Computed values

When the Ca-Ti-Co compound CaTiCo10 (space group P6/mmm, hexagonal) is calculated with r²SCAN (remark: doubtful: it includes the strain energy of another functional's geometry), the formation enthalpy is 0.05 eV atom⁻¹.
We ran PBE on Be3CdS2Se2 (space group R3m, rhombohedral) (remark: doubtful: it includes the strain energy of another functional's geometry) and found that its formation enthalpy is -0.67 eV atom⁻¹.